Simulation summary

compound; case; theory; remark; molecular adsorption energy (negative if bound) [eV]
amorphous SiO2 with 4.1 OH per 100 Å² of surface; "(cyclopentadienyl)trimethoxohafnium adsorbed on a full inhibitor layer of bis(dimethylamino)dimethylsilane (bound by SiMe2(NMe2)2 + H* → SiC4H12N* + C2H7N; 2.1 per nm²), less one molecule per cell,, 1.45 nm² cell"; optB88-vdW//r²SCAN+rVV10; "not checked against measurements; one patch of a glass that a learned potential made; the reference layer relaxed to a lower form; the slab has a lower form"; -1.15